Computed values

DFT (PBEsol) gives RuCo2Ni in P3m1 an electronic density of states near the Fermi level (within about 0.2 eV) of 1.173 states/eV per atom, a mean carrier speed at the Fermi energy of 2.820 10⁵ m/s, a spin polarization P close to the Fermi level of -28.81 %, a maximum local spin moment of 1.650 μB, a direction-averaged Drude plasma frequency of 5.652 eV and an in-plane Drude plasma frequency of 6.060 eV. DFT (PBE) predicts that ordered Ba0.5Ca0.5TaO3 in I-42m (on the lattice of SrCaTa2O6) has an electronic density of states near the Fermi level (within about 0.2 eV) of 0.256 states/eV per atom.